{"formula": "SiH3I/Ti5Si3(0001) with mixed Si/Ti termination", "xc": "rev-vdW-DF2", "remark": "this method missed its lab check on binding energies; the program warned about an electronic state; an adsorbate has partly split", "harmonic ΔG_ads at 200 °C, 10 Pa [eV]": -1.61, "harmonic ΔG_ads at 300 °C, 10 Pa [eV]": -1.35, "harmonic ΔG_ads at 400 °C, 10 Pa [eV]": -1.09}
{"formula": "CsCl-type RuAl Σ3 (112)[1-10] symmetric tilt boundary with interstitial N", "case": "1.15 solute atoms/nm²", "xc": "LAK + Landauer transport", "remark": "the same calculation in r2SCAN missed its lab check on pure metals' clean boundaries", "ΔγGB (specific resistance change from the clean GB) [fΩ m²]": 0.101, "specific resistance [fΩ m²]": 0.799, "mean electron reflection probability [%]": 52.1, "G/A (Landauer) [×10¹⁵ S/m²]": 0.6527}
{"formula": "gaseous Ni(C2Me2)(CO)2", "case": "name: (2-butyne)dicarbonylnickel", "xc": "binary-encounter-Bethe (BEB) theory on Hartree-Fock orbitals with an ωB97M-V threshold", "remark": "not checked against measurements; its ionization threshold is unsure; Hartree-Fock's electronic state may differ from DFT's", "electron collisional ionisation rate coefficient in a Maxwellian plasma with kT_e = 2 eV [m³/s]": 4.9e-16, "electron collisional ionisation rate coefficient in a Maxwellian plasma with kT_e = 3 eV [m³/s]": 3.2e-15, "electron collisional ionisation rate coefficient in a Maxwellian plasma with kT_e = 5 eV [m³/s]": 1.9e-14, "electron collisional ionisation rate coefficient in a Maxwellian plasma with kT_e = 10 eV [m³/s]": 1e-13}
{"formula": "Ni/Si-terminated NiSi(111) with adsorbed cyclo-CH(SiCl2)CHCHCHCH", "xc": "rev-vdW-DF2", "remark": "this method missed its lab check", "ΔE_form (ref. HCl(g), SiH4(g), CH4(g), H2(g)) [eV]": 1.89}
{"formula": "rhombohedral FOY", "case": "point defect C_Y", "xc": "hybrid DFT (HSE06)", "remark": "a further charge may be stable; this method missed its lab check", "most positive thermodynamically stable charge state [e]": 1, "lowest stable charge state q [e]": -3}
{"formula": "Ta-substituted ZrO2 in the antipolar orthorhombic Pbca structure with 12.5% dopant and 3.12% compensating vacancies, both on the cation sublattice", "case": "relaxed lattice parameters and positions (zero stress), one Zr27Ta4O64 SQS, no configurational averaging", "xc": "DFT (LDA)", "remark": "not checked against measurements", "energy relative to the polar o-phase (Pca2_1) [meV per formula unit]": -12.1}
{"formula": "isolated neutral Co–Au atom pair", "case": "most stable electronic state found, E = 0 for the dissociated atoms", "xc": "scalar-relativistic r²SCAN", "remark": "not checked against measurements; r2SCAN's free Co atom has a configuration that isn't the lowest in CCSD(T)", "E_int at R = 1 Å [eV]": 160.5, "E_int at R = 1.1 Å [eV]": 100.7, "E_int at R = 1.2 Å [eV]": 63.67, "E_int at R = 1.3 Å [eV]": 40.16, "E_int at R = 1.4 Å [eV]": 24.86, "E_int at R = 1.5 Å [eV]": 15.02}
{"formula": "the reaction COH* → OH* + C* on Al/Rh-terminated RhAl(110)", "xc": "rev-vdW-DF2", "remark": "not checked against measurements", "ΔE_rxn (species adsorbed separately) [eV]": 0.28}